Simulation summary

crystal; space group; system; theory; remark; result
ordered MgBr₀.₅I₁.₅; Pm; -; HSEsol; -; me* 0.30 m0
Ni₂CoFe; P3̄m1; -; PBEsol+DMFT; -; "max. long-lived d moment (PM state) 1.951 Bohr magnetons; largest instantaneous d-electron local moment 2.453 Bohr magnetons"
Ga₅InN₅As; Cm; neutral V_N (site 4 of 5), 36-atom supercell, referenced to the pure elements; DFT-LDA; doubtful: it includes the strain energy of another functional's geometry; formation energy 2.0 eV
Pd₁₂Sc₃Sb; P4/mmm; neutral V_Sc (site 2 of 2), 32-atom supercell; GGA-PBEsol; -; average DOS within approximately ±0.4 eV of the Fermi level 0.701 states/eV per atom
Ga₂Al₄Au₃La₃; Cm; -; r²SCAN; -; "theoretical density 7.711 g/cm³; average nearest-neighbor distance 2.737 Å; a-axis lattice constant 7.505 Å; b-axis lattice constant 13.01 Å; c 6.077 Å; β (conventional cell) 114.3 deg"
La₅As₄S; Fmmm; Bi_As (site 1 of 2), substituted fraction x = 1/12; r²SCAN; -; average DOS within approximately ±0.4 eV of the Fermi level 0.247 states/eV per atom
Mg4ScTi3Rh4Pt4; P-42m; -; r²SCAN; -; formation energy from the elements -0.9 eV/atom
V2Cl3Br3; P-62m; -; r2SCAN+D3(BJ); -; "a-axis lattice constant 6.302 Å; c 5.992 Å"